DFT results

[HSE06] SnSiC4N8 (P-43m) (remark: doubtful: the cell and its end members may not have kept one structure): mixing enthalpy with respect to Pn-3m SiC2N4 and Pn-3m SnC2N4 = -0.736 meV/atom